Calculated properties

crystal  case  theory  remark  shortest central atom–ligand distance d(Ru–O) [Å]  max. central atom-ligand distance d(Ru-O) [Å]  angle between two Ru–O bonds [deg]
gaseous RuO(OH)⁻  singlet, anion of: hydroxooxoruthenium  ωB97X-D3(BJ)  a ground state's spin is unsure  1.664  1.891  156